Calculated properties

triclinic Hf2Zr2S5Te3 (P1), neutral S vacancy (site 2 of 5), calculated in a cell of 24 atoms by r²SCAN+rVV10+SOC => mean density of states in a window of roughly ±0.4 eV centred on EF 0.380 states/eV per atom
PtGeSb (P21/c), (001) surface, 8.8 Å film by r²SCAN => mean density of states in a window of roughly ±0.2 eV centred on EF 0.445 states/eV per atom
hcp cobalt, Li at a substitutional site, site fraction 1/36 by PBEsol => mean density of states in a window of roughly ±0.4 eV centred on EF 1.016 states/eV per atom, near-EF spin polarization -44.55 %, total spin moment ms of the cell 55.22 μ_B, largest atomic spin magnetic moment 1.651 μ_B
trigonal AlGaSi2O6 (P31m) by PBEsol => volume 11 Å³/atom
rhombohedral CdZn3S2Se2 (R3m) by r²SCAN => unit-cell parameter a 3.988 Å, unit-cell edge length c 39.28 Å
monoclinic Co2SnGe (cobalt tin germanide) (P21/c), (001) surface, 13.4 Å slab by PBEsol => mean density of states in a window of roughly ±0.2 eV centred on EF 0.835 states/eV per atom
tetragonal intermetallic MgRuGa (I4mm), (110) surface, 13.5 Å slab by PBEsol => mean density of states in a window of roughly ±0.2 eV centred on EF 0.601 states/eV per atom
CrMn2Ni (Fm-3m), (110) surface, 4.0 Å film by PBEsol (remark: doubtful) => mean density of states in a window of roughly ±0.2 eV centred on EF 0.884 states/eV per atom, near-EF spin polarization -22.87 %, largest atomic spin magnetic moment 3.125 μ_B
rutile nickel fluoride, Cl dopant on a F site, site fraction 1/16 by r²SCAN+rVV10 => substitution energy E_sub 2.5 eV
tetragonal Tl2ZnF4 (thallium zinc fluoride) (I4/mmm), (001) surface, 20.7 Å slab by HSE06 => computed band gap Eg 5.0 eV
YHfP2 (R-3m), (11-20) surface, 7.6 Å film by HISS+SOC => mean density of states in a window of roughly ±0.2 eV centred on EF 0.325 states/eV per atom
Nb2CSe2, P substituting for C in a sheet, 1 in 9 by r²SCAN => unit-cell parameter a 3.376 Å, vertical height h between the lowest and highest atoms 5.962 Å, average distance from the impurity site to the 6 nearest atoms 2.487 Å, relative change in area per atom 2.507 %